Simulation summary

Crystal & Space group & Theory & Lowest zone-center optical phonon frequency (negative if imaginary) [cm^-1] & Mean electronic dielectric constant ε∞ & Long-wavelength refractive index n∞ averaged over polarisation directions & Optical birefringence (extraordinary minus ordinary) \\
\hline
ZnHfN2 & R-3m & PBEsol & 57.27 & 9.183 & 3.030 & -0.322 \\